compound; symmetry; functional; result
F8In2Sn3; C2/c; r²SCAN+rVV10; "m_e* (DOS) 1.2 m0; CB effective density of states at room temperature 3.4e+19 cm⁻³; energy separation to the next conduction band 0.14 eV; hole effective mass m_p* 2.5 m0; hole DOS mass m_dh 4.9 m0; effective density of states for holes at room temperature 2.8e+20 cm⁻³"
Cu4MgZn2; I4/mmm; r2SCAN; theoretical bandgap 0.00 eV
Ag2Au5Pt4; P-1; r2SCAN; density of states at the Fermi level with spin-orbit coupling 0.42 per eV per atom
KZnBi; P63/mmc; r²SCAN+rVV10; density of states at the Fermi level 0.015 per eV per atom